Calculated properties

At the r2SCAN level, Ga4AlSb5 (Cm) (-1.6% biaxial strain in the (11-20) plane) shows a strain energy per atom of 5.730 meV/atom and a mean in-plane stress σ_∥ (positive = tensile) of -1.958 GPa. According to SevenNet-l3i5 (machine-learned potential), Sn2ZnNiU2 (P-6m2, no. 187) ((0001) biaxial strain, ε = +1%) has a strain energy per atom of 2.480 meV/atom and a mean in-plane stress σ_∥ (positive = tensile) of 1.957 GPa.